Simulation summary

conversion of RhCl(PF3)2* + H* to Rh(PF3)2* + HCl* on the Si-terminated (011) slab of RhSi in the MnP structure (unit cell with b < a < c) | rev-vdW-DF2 (remark: this method missed its lab check) | activation barrier from the separately adsorbed reactants 1.31 eV
cubic BN, Zn-for-B substitution, charge -1, no free-carrier scattering, 1e20 defects/cm³ | r2SCAN + T-matrix and Boltzmann transport (remark: this method missed its lab check on dopants that give free carriers) | mean phonon-defect scattering rate from the mass change alone (3 THz) 0.52 ns⁻¹ | mean phonon-defect scattering rate from the mass change alone (4 THz) 2.1 ns⁻¹ | mean phonon-defect scattering rate from the mass change alone (6 THz) 22 ns⁻¹ | mean phonon-defect scattering rate from the mass change alone (8 THz) 280 ns⁻¹ | mean phonon-defect scattering rate from the mass change alone (12 THz) 120 ns⁻¹ | mean phonon-defect scattering rate from the mass change alone (16 THz) 65 ns⁻¹
initially bare Al(110), after adsorbing 6.7 Br per nm², reaction 1/2 Br2(g) → Br(surface), 0.90 nm² cell | r2SCAN+rVV10 (remark: this method missed its lab check) | mean reaction energy (from zero up to this coverage) -2.15 eV | mean reaction energy (from 4.4 per nm² up to this coverage) -2.10 eV
Si3Ge (P-4m2) at a substitutional B doping level of 1.5×10²¹/cm³ (12.5% of Ge positions), ordered alloy, periodic array of neutral dopants, at the undoped r2SCAN lattice, no spin-orbit coupling | r2SCAN (remark: the same calculation in HSE06 missed its lab check) | calculated change in the band gap (undoped host with as many holes in jellium) 0.032 eV | optical effective mass (undoped host with as many holes in jellium) 0.376 m_e | unscreened plasma energy (undoped host with as many holes in jellium) 2.35 eV